{"compound": "bare Co(0001)", "system": "reaction BH3 → BH2* + H* (dissociative adsorption), 0.84 nm² cell", "method": "r²SCAN+rVV10", "B-H distance at the transition state (a bond that the reaction breaks) [Å]": 1.71, "lower bound on the transition state's imaginary frequency [cm-1]": 646}